First-principles data

GaInO4Zn (P2/m), V_In, Ga and Zn ordered in rows, charge -2, spin 1/2, on the In site with 6 O at a mean 2.19 Å, about Cs symmetry, nucleus: In with 6 O at 2.11 to 2.29 Å, 3.97 Å from the atom with the most spin, mean of 2 alike / r²SCAN on HSE06 geometries / ¹¹⁵In nuclear quadrupole coupling constant -132 MHz / integrated spin magnetization in the atom's Voronoi volume 0.000 electrons
bixbyite In2O3 (Ia-3), V_In, charge +2, spin 3/2, on the In site with 6 O at a mean 2.19 Å, about C2 symmetry, nucleus: In with 6 O at 2.13 to 2.23 Å, 2.18 Å from the atom with the most spin, mean of 2 alike / DD-PBE0 on HSE06 geometries (remark: a lower, rearranged state exists; the state is in doubt; the ground state is unsure) / ¹¹⁵In nuclear quadrupole coupling constant 157 MHz / integrated spin magnetization in the atom's Voronoi volume -0.005 electrons